| formula | space group | functional | result |
|---|---|---|---|
| MnRh5Se8 | F-43m | r2SCAN meta-GGA | mean Bader basin volume V_Bader of Mn 15.1 Å³; mean Bader basin volume V_Bader of Rh 16.8 Å³; mean Bader basin volume V_Bader of Se 23.1 Å³ |
| CaCo2Ga | P63/mmc | r2SCAN meta-GGA | mean Bader basin volume V_Bader of Ca 15.8 Å³; mean Bader basin volume V_Bader of Co 19.1 Å³; mean Bader basin volume V_Bader of Ga 21.3 Å³ |
| Br4F2K2Mo | Fmmm | r²SCAN+U+rVV10 | mean Bader basin volume V_Bader of K 21.5 Å³; mean Bader basin volume V_Bader of Mo 12.5 Å³; mean Bader basin volume V_Bader of Br 36.5 Å³; mean Bader basin volume V_Bader of F 17.7 Å³ |
| C15H9BrClN2O3Re | P-1 | r²SCAN+rVV10 | mean Bader basin volume V_Bader of N 11.9 Å³; mean Bader basin volume V_Bader of H 6.3 Å³; mean Bader basin volume V_Bader of Re 14.0 Å³; mean Bader basin volume V_Bader of C 10.6 Å³; mean Bader basin volume V_Bader of O 19.3 Å³; mean Bader basin volume V_Bader of Br 39.3 Å³ |
| Se3Y4Zn | I4/mmm | r2SCAN meta-GGA | mean Bader basin volume V_Bader of Y 16.6 Å³; mean Bader basin volume V_Bader of Zn 32.8 Å³; mean Bader basin volume V_Bader of Se 31.7 Å³ |
| Co5La12Sb | Immm | r2SCAN meta-GGA | mean Bader basin volume V_Bader of La 28.9 Å³; mean Bader basin volume V_Bader of Co 23.0 Å³; mean Bader basin volume V_Bader of Sb 45.8 Å³ |
| Cl4F2Rb2V | C2/m | r²SCAN+U+rVV10 | mean Bader basin volume V_Bader of Rb 26.2 Å³; mean Bader basin volume V_Bader of V 7.6 Å³; mean Bader basin volume V_Bader of Cl 30.8 Å³; mean Bader basin volume V_Bader of F 16.7 Å³ |
| Fr2BiCuBr6 | Fm-3m | r²SCAN+rVV10 | mean Bader basin volume V_Bader of Fr 41.9 Å³; mean Bader basin volume V_Bader of Bi 22.2 Å³; mean Bader basin volume V_Bader of Cu 12.8 Å³; mean Bader basin volume V_Bader of Br 35.6 Å³ |
| Au3Pd4V2 | C2/m | r2SCAN meta-GGA | mean Bader basin volume V_Bader of V 10.7 Å³; mean Bader basin volume V_Bader of Pd 16.1 Å³; mean Bader basin volume V_Bader of Au 18.1 Å³ |
| Mg12Sc | I4/mmm | r2SCAN meta-GGA | mean Bader basin volume V_Bader of Sc 19.8 Å³; mean Bader basin volume V_Bader of Mg 15.7 Å³ |
| MgMnPd14 | P4/mmm | r2SCAN meta-GGA | mean Bader basin volume V_Bader of Mg 5.2 Å³; mean Bader basin volume V_Bader of Mn 10.7 Å³; mean Bader basin volume V_Bader of Pd 16.0 Å³ |
| Pt7Zn3 | C2/m | r2SCAN meta-GGA | mean Bader basin volume V_Bader of Pt 16.7 Å³; mean Bader basin volume V_Bader of Zn 9.9 Å³ |
| AgAlSSe | I2_12_12_1 | r2SCAN meta-GGA | mean Bader basin volume V_Bader of Ag 22.2 Å³; mean Bader basin volume V_Bader of Al 5.7 Å³; mean Bader basin volume V_Bader of Se 33.8 Å³; mean Bader basin volume V_Bader of S 29.5 Å³ |
| Cs2HfCl8 | C2/m | r²SCAN+rVV10 | mean Bader basin volume V_Bader of Cs 38.7 Å³; mean Bader basin volume V_Bader of Hf 11.4 Å³; mean Bader basin volume V_Bader of Cl 31.9 Å³ |
| Ba3YGa2O8 | C2/m | r2SCAN meta-GGA | mean Bader basin volume V_Bader of Ba 24.5 Å³; mean Bader basin volume V_Bader of Y 11.9 Å³; mean Bader basin volume V_Bader of Ga 8.9 Å³; mean Bader basin volume V_Bader of O 15.7 Å³ |
| Bi2In3S7 | Cmc2_1 | r²SCAN+rVV10 | mean Bader basin volume V_Bader of Bi 22.9 Å³; mean Bader basin volume V_Bader of In 18.3 Å³; mean Bader basin volume V_Bader of S 27.6 Å³ |